Calculated properties

With DFT (r2SCAN), we obtain for Li2NbAs2 [P-3m1] a mean atomic volume of 17.2 Å^3/atom.
Calculations on LiCrW2O8 [P2] with DFT (r2SCAN) yield a ρ$_{calc}$ of 7.26 g/cc, a ΔE vs. competing phases of -6 meV per atom and a crystal binding energy relative to isolated atoms of 6.03 eV/atom.